First-principles data

[r2SCAN meta-GGA] hexagonal Se1 Sn3 Zr5 (space group #193): color coordinate L* = 73, CIE a* = 4, b* = 1, C* = 4
[r2SCAN meta-GGA] MgV2Ni9 (space group P4/mmm): color coordinate L* = 87, CIE a* = -1, b* = 1, C* = 1